Calculated properties

We ran r²SCAN on B-site Cl (Cl<sub>B</sub>) in B<sub>2</sub>SiV<sub>5</sub> (space group I4/mcm) (25% Cl substitution) and found that its lattice parameter a is 5.871 Å, its c lattice constant is 10.64 Å, its mean separation between the doped site and its nearest neighbour (NN) is 2.300 Å and its relative change in volume per atom is 3.251 %.
We ran PBEsol on Al substituting for Mn in MnTe (space group P63/mmc) (1 in 18) and found that its lattice parameter a is 4.013 Å, its c lattice constant is 6.288 Å, its mean distance between the dopant and its 8 nearest neighbours is 2.913 Å and its relative change in volume per atom is 1.242 %.
We ran rVV10 on Pt-site Bi (Bi<sub>Pt</sub>) (next to 3 S and 3 Se) in Pt<sub>3</sub>S<sub>4</sub>Se<sub>2</sub> (space group P-3m1) (8.33% Bi substitution) and found that its lattice parameter a is 3.705 Å, its c lattice constant is 15.60 Å, its mean distance between the dopant and its 6 nearest neighbours is 2.772 Å and its relative change in volume per atom is 2.704 %.
We ran r²SCAN on Al substituting for Si (6-fold site) in Ni4GeSi3 (space group Amm2) (8.33% Al) and found that its lattice parameter a is 3.300 Å, its lattice parameter b is 6.062 Å, its c lattice constant is 9.426 Å, its mean distance between the dopant and its 6 nearest neighbours is 2.419 Å and its relative change in volume per atom is 0.113 %.